{"formula": "clean m-HfO2(-111)", "case": "surface O atom (bonded to 3 Hf, and to Zr of the adsorbate; 0.4 Å below the adsorbate-free surface's top heavy atom) beside intact adsorbed Zr(NMe2)4, adsorption density 0.76 nm⁻²", "xc": "r2SCAN+rVV10", "shortest O–Hf bond [Å]": 2.16, "longest O–Hf bond length [Å]": 2.35, "surface–adsorbate O–Zr bond length [Å]": 2.42}
{"formula": "rutile GeO2", "sg": "P42/mnm", "case": "Se on O's site", "xc": "DFT-r2SCAN", "remark": "this charge state isn't settled", "local magnetic moment on the Se atom in charge state +1, within its PAW sphere [Bohr magnetons]": 0.48}